Calculated properties

When NiPtRhW [I-4m2, No. 119] is calculated with optB86b-vdW, the computed band gap is 0.00 eV. In experiments on unstrained CdS (P63mc), the thermal conductivity is 0.16 W/(cm K) (283 K). We ran r2SCAN meta-GGA on zinc-blende cadmium sulphide [F-43m, No. 216] (+1% biaxial strain in the (110) plane) (remark: doubtful: two programs disagree under PBEsol) and found that its mean lattice thermal conductivity at 300 K is 16.28 W/(m K) and its mean lattice thermal conductivity at 300 K with a single isotope of each element is 17.18 W/(m K). We ran r2SCAN meta-GGA on ZnSnSeO6 [P312] and found that its volume is 11.0 Å³ per atom. We ran GFN1-xTB (tight binding) on white tin (tin) (-1.2% uniaxial strain along [100]) (remark: doubtful) and found that its energy relative to the unstrained cell is -107.0 meV/atom and its uniaxial stress, positive in tension is 12.00 GPa. We ran r2SCAN meta-GGA on ordered CsNa0.5Li0.5ZnSe2 [C222, No. 21] and found that its computed smallest direct gap is 2.259 eV. We ran PET-OMAD-S (machine-learned potential) on SrAgO2 [P4/mmm] and found that its volume is 14.5 Å³ per atom. We ran GGA-PBEsol on Si4TiVZr2 [Pm, No. 6] and found that its bulk modulus is 157 GPa. We ran GGA-PBEsol on LaTaNbCu2 [I-4m2] and found that its formation energy is 0.20 eV per atom. We ran CHGNet 0.3.0 (machine-learned potential) on Ag7Ir [Fm-3m, No. 225] (+3% biaxial strain in the (001) plane, other dimensions held) (remark: without LO-TO splitting) and found that its highest zone-center phonon is 122 cm⁻¹. We ran DD-RSH-CAM on InGaCdO4 [R3m] (on the lattice of InGaZnO4) and found that its computed smallest direct gap is 3.771 eV. When ZnSiN2 [I-42d] (at 1.5 GPa) is calculated with GGA-PBEsol (remark: without LO-TO splitting), the highest zone-center phonon is 891 cm⁻¹. Experimentally, unstrained ZnSe (F-43m) has a static permittivity of 9.2 (300 K). When zinc-blende ZnSe (+1.5% uniaxial strain along [110]) is calculated with r2SCAN meta-GGA, the static dielectric constant is 9.6. When Ag2CuO6Pd3 [P2/m, No. 10] is calculated with HSE06 hybrid DFT, the elastic Debye temperature is 287.2 K. When CCl2In2 [P-3m1, No. 164] is calculated with GGA-PBEsol, the lowest optical phonon at the zone centre (negative if imaginary) is 80.55 cm⁻¹. We ran HSE06+D3 on CIN [R3m] (at 1 GPa) and found that its volume is 24.6 Å³ per atom. When C2HfN2V3 [P3m1, No. 156] is calculated with r2SCAN meta-GGA (remark: doubtful), the phonon-limited resistivity at 300 K is 81.0 μΩ cm.